Simulation summary

| compound | symmetry | method | result |
|---|---|---|---|
| monoclinic Li4 O6 Sb1 Sc1 | C2 | r2SCAN shifted to the HSE06 gap | onset of direct absorption at 1 per μm 5.76 eV; theoretical onset above band gap 0.20 eV; onset of direct absorption at 10 per μm 6.20 eV; direct absorption at 589 nm 0.00 per μm; efficiency of an ideal solar cell 0.5 μm thick by direct absorption 0.0 % |
| monoclinic Rb2 Se1 Te2 U1 | C2/m | HSE06 | theoretical least direct gap 2.02 eV |
| Hf11Ni4Zn9 | Cmmm | r2SCAN | nearest neighbours (Hf–Ni) 2.54 Å; nearest neighbours (Zn–Zn) 2.69 Å; nearest neighbours (Ni–Zn) 2.70 Å; nearest neighbours (Hf–Zn) 2.80 Å |
| trigonal C3 Hf8 N3 P2 | P-3m1 | r2SCAN | states at the Fermi level per eV per atom of its element (Hf 5d) 0.29; states at the Fermi level per eV per atom of its element (C 2p) 0.048; states at the Fermi level per eV per atom of its element (P 3p) 0.086; states at the Fermi level per eV per atom of its element (N 2p) 0.063 |